Calculated properties

According to HSE06, PbBi2Te3Se in Pm (remark: doubtful: it includes the strain energy of another functional's geometry) has an alloy formation enthalpy from the R-3m parent compounds PbBi2Te4 and PbBi2Se4 of 9.987 meV/atom.
At the MACE-MPA-0 (machine-learned potential) level, PbBi2TeSe3 in P2/m (remark: doubtful: it includes the strain energy of another functional's geometry) shows an alloy formation enthalpy from the R-3m parent compounds PbBi2Te4 and PbBi2Se4 of -8.608 meV/atom.